- halite-structure MgO with 2 Ga plus 2 Li on the Mg sublattice, 16 formula units per cell, most favorable arrangement found, cell and ions relaxed, space group P4/mmm, referred to pseudo-cubic axes a ≤ b ≤ c: PBEsol on r2SCAN+rVV10 geometries (remark: not checked against measurements) mean Born effective charge Z*aa of Mg 1.95 e, site-averaged b-axis Born effective charge of magnesium 1.97 e, mean Born effective charge Z*cc of Mg 1.97 e, mean Born effective charge Z*aa of Li 1.04 e, site-averaged b-axis Born effective charge of lithium 1.21 e, mean Born effective charge Z*cc of Li 1.21 e